[the RPA on formation and cohesion (on r2SCAN's orbitals)] palladium tin sulfide Pd2SnS12 (P1): RPA cohesive energy = 3.05 eV per atom